Computed values

PBEsol ΔSCF on r²SCAN geometries gives Ge on Si's site next to interstitial Cu in diamond cubic Si (Fd-3m) (charge +1, atom: Ge with 4 Si at 2.39 to 2.44 Å and 1 Cu at 2.78 Å, part of the defect) (remark: such values missed their lab check; one k-point can split like atoms by about 0.3 eV) a core-level Ge 2p binding-energy shift (relative to Ge on Si's site at charge 0) of 0.39 eV.
transition-state theory on rev-vdW-DF2//r²SCAN+rVV10 predicts that the reaction Ru(EtCp)2 → Ru(EtCp)* + EtCp* (Ru(EtCp)2 = bis(ethylcyclopentadienyl)ruthenium) on Ru(0001) with 1 ML of H in fcc hollow sites (1.01 nm² cell, gas at 10 Pa) (remark: this method missed its lab check on sticking probabilities; another reaction may be faster; crowded by its periodic images; the product can fall back, so it assumes a further step that takes 1 s; the saddle may be that of another motion; with estimated vibrations) has a log10 of the net rate per site in s⁻¹, ignoring competing reactions (150 °C) of -15.5, a log10 of the net rate per site in s⁻¹, ignoring competing reactions (250 °C) of -14.7, a log10 of the net rate per site in s⁻¹, ignoring competing reactions (350 °C) of -14.6 and a log10 of the net rate per site in s⁻¹, ignoring competing reactions (450 °C) of -14.5.
r²SCAN+rVV10 gives H2S on chlorinated monoclinic HfO2(-111) with 2.3 terminal and 6.9 bridging Cl per nm² (coverage 0.76 per nm², intact) a net Bader charge on the adsorbate of 0.02 e and a vacuum level shift on adsorption of 0.00 eV.
HSE06 predicts that the complex formed by a Ga-for-Si substitution and a P-for-Si substitution in low quartz (SiO2) (charge -1, spin 1/2, about C1 symmetry, nucleus: O with 2 Si at 1.62 Å, 4.13 Å from the atom with the most spin) (remark: this charge is never the stable one) has a net p spin on the atom (in its PAW sphere) of 0.007 electrons.
rev-vdW-DF2 gives cyclo[CH2CH2CH2CH2CH2CH2] adsorbed on Si-terminated Mo3Si(110) a C-C bond length within the adsorbate of 1.53 Å.
r²SCAN predicts that cubic Ge (Fd-3m) (in biaxial tension in (100), equal strains in the plane, free along its normal) has a strain normal to the plane (at 12% biaxial strain) of -9.8 %, a strain normal to the plane (at 14% biaxial strain) of -12.3 %, a strain normal to the plane (at 16% biaxial strain) of -15.5 %, a strain normal to the plane (at 17.3% biaxial strain) of -17.7 %, a strain normal to the plane (at 18% biaxial strain) of -18.9 % and a strain normal to the plane (at 19% biaxial strain) of -21.6 %.
RPBE on rescaled r²SCAN geometries gives hexagonal TaN (P-6m2) (remark: not checked against measurements) a bulk ballistic conductance per area at 300 K (along [10-10]) of 0.0413 ×10¹⁵ S/m².
HSE06-D3(BJ)//r²SCAN+rVV10 gives the reaction MoOF4 → MoOF3* + F* (opening one of the surface's Si-N bonds) on amorphous Si3N4 film surface with NH2 and NH site densities of 4.3 and 4.3 nm⁻², respectively (1.16 nm² cell) (remark: not checked against measurements; its edge-sharing tetrahedra may be unusually reactive; one patch of a glass that a learned potential made; the slab has a lower form) a reaction energy (from the separated reactants to the adsorbed products) of -1.70 eV.